DFT results

Fd-3m Si(110) on Pnma GeSe(001); r²SCAN+rVV10 with HSE06 band edges; valence band offset (Si relative to GeSe): 0.07 eV; conduction band offset (Si relative to GeSe): -0.15 eV
W(110) on HfO2(110) (polar orthorhombic hafnia structure); r²SCAN+rVV10 with HSE06 band edges; n-type SBH: 2.30 eV
P63/mmc Pt2B(0001)/F-43m TaRuSb(110) interface; r²SCAN+rVV10 (remark: this method failed a lab check: work of separation); interface separation energy: 3.73 J/m²
junction between GaN and In0.125Al0.4375Ga0.4375N grown on GaN(10−10); HSE06 + spin-orbit coupling (remark: this method failed a lab check: barrier for holes); valence band offset (GaN relative to In0.125Al0.4375Ga0.4375N): 0.207 eV
Pm-3n V3Sn(110) on Im-3m Nb(110); r²SCAN+rVV10; interface separation energy: 4.79 J/m²; smallest cross-interface atomic separation: 2.31 Å; contact potential difference V_CPD: -0.88 eV
Sn(100)–BiOCl(001) (matlockite type) interface; r²SCAN+rVV10 (remark: this method failed its lab check); work of interfacial separation per unit area: 0.31 J/m²; W_ad (capped at 2γ_metal): 0.31 J/m²; Young's contact angle: 118 deg
junction between GaPSb (Sb fraction 0.3125) and AlGaAs (Al fraction 0.8125) grown on GaP0.6875Sb0.3125(001); HSE06 + spin-orbit coupling; conduction band offset (Al0.8125Ga0.1875As relative to GaP0.6875Sb0.3125): -0.138 eV; valence band offset (GaP0.6875Sb0.3125 relative to Al0.8125Ga0.1875As): 0.631 eV; computed band gap of GaP0.6875Sb0.3125: 1.466 eV; computed band gap of Al0.8125Ga0.1875As: 1.959 eV
junction between AlAs0.5P0.375Sb0.125 and GaAsP (P fraction 0.125) grown on GaAs(001); HSE06 + spin-orbit coupling; conduction band offset (GaAs0.875P0.125 relative to AlAs0.5P0.375Sb0.125): 0.100 eV; valence band offset (AlAs0.5P0.375Sb0.125 relative to GaAs0.875P0.125): -0.328 eV; computed band gap of AlAs0.5P0.375Sb0.125: 1.629 eV; computed band gap of GaAs0.875P0.125: 1.401 eV
F-43m AlP(100) covered by F-43m GaP(100), coincidence cell 2; r²SCAN+rVV10 with dielectric-dependent hybrid r²SCAN band edges (remark: this method missed its lab check); conduction band offset (GaP relative to AlP): 0.46 eV
C in Ni at 650 K; r²SCAN; free energy change per solute atom on segregation from the bulk to grain boundaries: -0.683 eV; E_seg,min: -0.882 eV; misfit volume ΔV: 7.166 Å³
P42/mnm MnF2(100) covered by P-3m1 MgI2(01-11); r²SCAN+rVV10 with HSE06 band edges; valence band offset (MgI2 relative to MnF2): 0.63 eV; conduction band offset (MgI2 relative to MnF2): -0.05 eV
Al_(Ge,Si) at the PtSi(110)/Si0.5Ge0.5(111) interface, 1.25×10¹⁴ atoms/cm²; r²SCAN (remark: an idealized interface; this method failed its lab check); impurity energy on the Si sublattice in the fourth atomic plane of PtSi, referenced to the principal interfacial site: 0.00 eV; energy for Si-site substitution in the PtSi interior with respect to the main interfacial site: -0.09 eV